Calculated properties

scalar-relativistic Hartree-Fock gives a neutral Tc atom interacting with a neutral Ru atom in vacuum (lowest electronic state found, relative to the separated-atom limit) (remark: not checked against measurements) an interaction energy (0.7 Å apart) of 919.6 eV, an interaction energy (0.8 Å apart) of 537.1 eV, an interaction energy (0.9 Å apart) of 313.2 eV, an interaction energy (1 Å apart) of 186.4 eV, an interaction energy (1.1 Å apart) of 112.2 eV and an interaction energy (1.2 Å apart) of 68.13 eV.